With DFT-r2SCAN, we obtain for Fe3Ga2 (R-3m) an interband ε2 at 0.5 eV of 64, an interband ε2 at 0.75 eV of 39, an interband ε2 at 1 eV of 29, an interband ε2 at 1.25 eV of 27, an interband ε2 at 1.5 eV of 30 and an interband ε2 at 2 eV of 23.